| compound | space group | case | theory | remark | result |
|---|---|---|---|---|---|
| gallium(III) arsenide (GaAs) | F-43m | Sn_Ga at the (111) intrinsic stacking fault, charge state +1, relative to its bulk site on the lower-energy side of the polar fault | r2SCAN (VASP) | not checked against measurements; uncertain by about 0.005 eV from the potential step across the fault | site energy ΔE in a hexagonal (h) stacking environment, 0.4 Å from the centre of the planar defect towards the cation-terminated face -0.037 eV; relative energy of the site in a hexagonally stacked layer 2.9 Å from the fault centre towards the anion-terminated face -0.022 eV; site energy at 3.7 Å from the fault center toward the cation face (cubic stacking) -0.013 eV; site energy at 10.2 Å from the fault center toward the cation face (cubic stacking) 0.000 eV |
| amorphous In-Ga-Zn oxide (In:Ga:Zn = 1:2:1) | - | O atom (bonded to 1 In and 2 Ga; 3.00 Å from the defect) at interstitial H (charge +1; as a hydroxyl; nearest metals Ga at 2.3 Å, Zn at 2.4 Å, Ga at 2.5 Å, Zn at 2.7 Å and Ga at 2.9 Å) | r2SCAN | such values missed their lab check; a learned potential made the glass | NQCC C_Q for ¹⁷O 5.66 MHz; asymmetry parameter of the nuclear quadrupole interaction 0.65 |
| gaseous SiF2(NH2)2 | - | name: diaminodifluorosilane | binary-encounter-Bethe (BEB) theory on Hartree-Fock orbitals with an ωB97M-V threshold | not checked against measurements | total cross section for ionization by electron impact at 12 eV 0.233 Å²; total cross section for ionization by electron impact at 15 eV 0.801 Å²; total cross section for ionization by electron impact at 20 eV 2.03 Å²; total cross section for ionization by electron impact at 30 eV 4.84 Å²; total cross section for ionization by electron impact at 50 eV 7.69 Å²; total cross section for ionization by electron impact at 70 eV 8.70 Å² |
| β-silicon nitride | - | Ge substitutional on Si adjacent to a missing N atom (Ge_Si–v_N), N site with Si coordination number 3 and average bond distance 1.73 Å, supercell moment 0 μB for charge +1, 1 μB for charge 0, metastable atomic arrangement for charge +1 | HSE06 | such values missed their lab check | spectral width of the emission at T = 0 K (e⁻ capture, initial q = +1) 0.55 eV; photoluminescence linewidth at 0 K for recombination of a valence-band hole with the defect in charge state 0 0.55 eV |
| amorphous SiO2 with 4.1 OH per nm² | - | HfCl4 adsorbed on a full inhibitor layer of (3-aminopropyl)triethoxysilane (bound by APTES + H* → SiC7H18NO2* + C2H6O; 1.4 per nm²), 1.45 nm² cell, gas at 10 Pa | transition-state theory on optB88-vdW//r2SCAN+rVV10 | not checked against measurements; one patch of a glass that a learned potential made; the slab has a lower form; with estimated vibrations | lg θeq for molecular adsorption at 250 °C, with no reactions considered -5.4 |
| bare C54-TiSi2(001) | - | tetrakis(dimethylamido)hafnium adsorbed on a full inhibitor layer of (dimethylamino)trimethylsilane (bound by SiMe3(NMe2) → SiC3H9* + C2H6N*; 1.3 per nm²), less one molecule per cell,, 1.57 nm² cell | transition-state theory on optB88-vdW//r2SCAN+rVV10 | not checked against measurements; the inhibitors move aside, over an unknown barrier; the slab has a lower form; with estimated vibrations | Arrhenius E_des for intact molecular desorption at 250 °C 2.75 eV; log10(k_des/s⁻¹) for molecular desorption at 150 °C -8.7; log10(k_des/s⁻¹) for molecular desorption at 250 °C -2.5; log10(k_des/s⁻¹) for molecular desorption at 350 °C 1.8 |
| reaction 3/2 MoSi2(s) + MoF6(g) → 1/2 Mo5Si3(s) + 3/2 SiF4(g) | - | - | rev-vdW-DF2 | this method missed its lab check, putting depositions too far uphill | ΔE_elec of reaction -5.40 eV; reaction free energy ΔG(T = 200 °C, pi = 1 bar for each gas) -5.75 eV; reaction free energy ΔG(T = 300 °C, pi = 1 bar for each gas) -5.83 eV; reaction free energy ΔG(T = 400 °C, pi = 1 bar for each gas) -5.90 eV |
| AlN in the NaCl (B1) structure containing 4.17% lutetium on the metal sites | - | stress-free, Al46Lu2N48 SQS supercell, one configuration | r2SCAN+rVV10 | - | ECN(Al) 5.9; average bond length of Al 2.029 Å; ECN(Lu) 6.0; average bond length of Lu 2.172 Å; ECN(N) 5.9; average bond length of N 2.033 Å |
| bare W(110) | - | surface W atom (bonded to 10 W, and to F of the adsorbate; level with the adsorbate-free surface's top heavy atom; one of 8 alike) beside reacted MoF6 (split into F4Mo (on W) and 2 × F (on W)), coverage 0.88 per nm² | RPBE ΔSCF on r2SCAN+rVV10 geometries | its lab check passed, but had no case like this; other products may be lower | Fermi-referenced W 4f7/2 XPS binding energy calibrated to a single measured peak 31.42 eV; W 4f7/2 chemical shift referenced to the substrate's own W 4f7/2 line 0.03 eV |
| Nb on Rh(111) in pseudomorphic registry | - | - | r2SCAN+rVV10 | - | lower principal epitaxial strain with respect to its own bcc (110) (positive = tensile) -18.7 %; larger principal misfit strain relative to its own bcc (110) (tensile positive) -0.4 %; in-plane misfit strain with respect to fcc (111) of the same atomic volume (positive in tension) -8.7 % |
| w-aluminum nitride | - | O substitutional on N adjacent to a missing Al atom (O_N–v_Al), charge +1, spin 3/2, about Cs symmetry, nucleus: Al with 4 N at 1.87 to 1.88 Å, 1.88 Å from the atom with the most spin, mean of 2 alike, the higher in isotropic coupling's size of 2 such | r2SCAN on HSE06 geometries | a state with opposed spins is lower; the ground state is unsure | net spin within the atom's Voronoi cell -0.001 electrons |
| BaSn | Cmcm | r²SCAN meta-GGA geometry, axes labelled b, a, c from longest to shortest | r2SCAN + Boltzmann transport with a constant mean free path | this method missed its lab check; the mean Hall coefficient's sign depends on the scattering that is assumed; so anisotropic that a polycrystal's value can lie far from the mean | ordinary low-field Hall coefficient RH for B ∥ a at 295 K (negative for electrons) -52.2 ×10⁻¹⁰ m³/C; ordinary Hall coefficient R0 at 295 K in a weak field parallel to b (negative for electron-like carriers) 34.4 ×10⁻¹⁰ m³/C; normal Hall coefficient at 295 K in a weak magnetic field parallel to c (negative for n-type conduction) -48.5 ×10⁻¹⁰ m³/C; ordinary ⟨RH⟩ (295 K, B → 0, orientation average) -22.1 ×10⁻¹⁰ m³/C |
| amorphous In-Ga-Zn oxide (In:Ga:Zn = 1:3:6) | - | Zn atom (bonded to 4 O at 1.89 to 2.00 Å), defect-free, quenched sample 4 | HSE06 on r2SCAN geometries | such values missed their lab check; a learned potential made the glass | ⁶⁷Zn quadrupole coupling C_Q (eQV_zz/h) -27.6 MHz |
| elementary step Al(CH3)3Cl* → Al(CH3)2Cl* + CH3* on RhAl(110) with mixed Al/Rh termination | - | - | optB88-vdW//rev-vdW-DF2 | the same calculation in rev-vdW-DF2 missed its lab check; a pose with a barely broken bond is lower | reaction barrier measured from the adsorbed reactant 0.10 eV |
| lone rhodium adatom at an A step on Rh(111) whose edge has ruthenium in every second site | - | - | transition-state theory on PBEsol | the same calculation in r2SCAN+rVV10 missed its lab check on barriers; the added element's arrangement is assumed | hopping rate per path for step descent at 25 °C 250 s⁻¹; hopping rate per path for step descent at 100 °C 25000 s⁻¹; hopping rate per path for step descent at 250 °C 4.9e+06 s⁻¹; hopping rate per path for step descent at 400 °C 8.9e+07 s⁻¹ |
| tetragonal stannous oxide | - | missing O atom adjacent to a missing O atom (v_O–v_O), charge 0, atom: Sn with 2 O at 2.30 to 2.33 Å, 2.1 Å from the defect | HSE06 ΔSCF on r2SCAN geometries | such values missed their lab check, which had only other elements | Sn 3d binding energy shift with respect to the pristine bulk -0.91 eV |
| Ge(100)-(2×1)-H phase with all dimers doubly occupied as H–Ge–Ge–H | - | band of the torsion of CH3 bonded to N (4 modes per cell) at the reacting site after the step Ge-H* + Hf(NEtMe)4 → Ge-Hf(NEtMe)3* + HNEtMe, 1.3 nm² supercell | PBEsol | not checked against measurements; the product may have lower forms; rough, from few k-points | infrared band strength per cell, summed over the two in-plane axes 7.9 km/mol |
| α-aluminum | - | v_Al-mediated Ge_Al diffusion, path: the lowest for long-range travel | PBEsol | this method missed its lab check | diffusion barrier at -1.5% volume change under isotropic (hydrostatic) strain 0.674 eV; diffusion barrier at +1.5% volume change under isotropic (hydrostatic) strain 0.623 eV; migration energy at -2% biaxial strain in the (111) plane for the most favorable orientation 0.667 eV; migration energy at +2% biaxial strain in the (111) plane for the most favorable orientation 0.589 eV; Em under [100] uniaxial stress at -1% strain (most favourable orientation) 0.637 eV; Em under [100] uniaxial stress at +1% strain (most favourable orientation) 0.611 eV |
| unpassivated silicon (100) in the p(2×2) tilted-dimer structure | - | surface Si atom (bonded to 3 Si, and to Cl of the adsorbate; 0.3 Å below the adsorbate-free surface's top heavy atom; one of 3 alike) beside reacted InCl3 (split into In (on Si) and 3 × Cl (on Si)), surface coverage 0.85 nm⁻² | r2SCAN on r2SCAN+rVV10 geometries | other products may be lower | Bader effective charge of silicon in the ground state 0.59 e; Bader charge on Si in the core-hole state, including the charge of the hole -0.51 e; range of initial-state Si 2p3/2 core-level shifts among like atoms (max − min) 0.48 eV |
| a shorted capacitor of wurtzite Al0.67Sc0.33N (0001) between W(110) electrodes | - | 6 cation planes thick, ordered alloy with zigzag chains of the rarer cation, bcc W strained to fit the film, abrupt single-domain model | PBEsol on r2SCAN+rVV10 geometries | the same calculation in r2SCAN+rVV10 missed its lab check; the film is so thin that its interfaces distort its middle; includes any change in the interface's bonding | Φn(P away from electrode) − Φn(P toward electrode) -0.57 eV |
| gas-phase reaction Ge(NMe2) → Ge + NMe2 | - | - | r2SCAN-D4//PBE0-D3(BJ) | not checked against measurements | enthalpy of bond dissociation at 298 K 300.5 kJ/mol |
| H-transfer step from adsorbed CCHCHCHC to the Mo(110) surface, CCHCHCHC* → CCHCHCC* + H* | - | - | rev-vdW-DF2 | - | C-H bond length in the transition state (breaking bond) 1.45 Å; ν‡ (magnitude of the imaginary frequency, fixed slab) 775 cm-1; net Bader charge of the adsorbate at the transition state -2.10 e; zero-point vibrational energy correction to the forward reaction barrier -0.14 eV |
| gaseous benzaldehyde | - | C atom (bonded to 3 C), isolated molecule | HSE06 ΔSCF on r2SCAN+rVV10 geometries | - | C 1s CEBE (vs. vacuum, calibrated to one measured line) 290.83 eV; C 1s XPS peak shift in binding energy, referenced to C with 4 bonded H neighbours in CH4 vapour -0.01 eV |
| an extra Ni atom in hydrogenated amorphous silicon carbonitride (SiCN:H) with 39% H | - | charge -1, Fermi level at mid-gap, mean over cells' lowest sites | DD-PBE0 on r2SCAN geometries | not checked against measurements; the glass is a bond-switching model; this method may prefer other sites | solution energy referenced to the isolated Ni atom -1.19 eV |
| gas-phase dissociative electron attachment e⁻ + SiCpH2 → SiCpH + H⁻ | - | - | r2SCAN-D4//ωB97X-D3(BJ) | not checked against measurements | thermodynamic threshold (T = 0 K) 1.67 eV |
| Al2Lu | Fd-3m | Lu interstitial (Lu_i) | r2SCAN + transition-state theory with r2SCAN vibrations | this method missed its lab check on diffusion in compounds; its lowest form is Lu on Al's site plus Al interstitial; a lower path may exist | base-10 logarithm of the defect diffusivity in cm²/s at 300 °C -16.4 |
| monoclinic gallia | - | Ge substitutional on Ga adjacent to an O interstitial (Ge_Ga–O_i), energetically preferred configuration in each charge state | DD-r2SCAN | the pair may not be bound; its two charges lie on unlike sites or axes; not checked against measurements | transition level ε(2+/+) measured from the VBM 1.87 eV; linear pressure coefficient of ε(+2/+1) − E_VBM -11 meV/GPa; ∂(E_CBM − ε(+2/+1))/∂P 56 meV/GPa |
| gaseous InHMe | - | name: hydrido(methyl)indium | ωB97X-D3(BJ) | - | In(center)–H(ligand) distance 1.760 Å; indium–carbon distance 2.175 Å; θ(C–In–H) 119 degrees |
| gas-phase reaction TiCl3(NHMe) → TiCl3 + NHMe | - | - | r2SCAN-D4//PBE0-D3(BJ) | not checked against measurements | enthalpy of bond dissociation at 298 K 323.9 kJ/mol |
| Al2SiO5/GaN(0001) | - | O atom (bonded to 1 Si at 1.59 Å and 1 Al at 1.74 Å with an angle of 117°; 5.3 Å into the amorphous Al2SiO5 from the interface at the N face (000-1) of GaN) in a stack | HSE06 | one small model of the interface | q_IAO(O) in the ground state -0.93 e |
| Al-doped rutile TiO2 with 2 Al replacing Ti and 1 O vacancy per 8 formula units | - | lowest arrangement found, (110) film strained 50% of the way to the lattice of RuO2, space group Cm, the ideal rutile cell's axes a ≤ b, single domain at 0 K and fixed strain | LDA | the same calculation in r2SCAN+rVV10 missed its lab check; undoped rutile TiO2 comes out much too soft | out-of-plane differential permittivity averaged over fields from −1 to +1 MV/cm 34.6; out-of-plane ΔP at 1 MV/cm (stiffer polarity) 2.77 μC/cm2; stored energy density at an out-of-plane field of 1 MV/cm in the stiffer direction 1.36 J/cm³ |
| 1T-HfS2 monolayer, free-standing, with adjacent upper-face and lower-face S vacancies at minimum separation and one Ni atom | - | at its landing site | r2SCAN+rVV10 | - | net atomic charge of Ni from Bader analysis -0.63 e; closest Ni–S distance 2.23 Å; closest Ni–Hf distance 2.50 Å |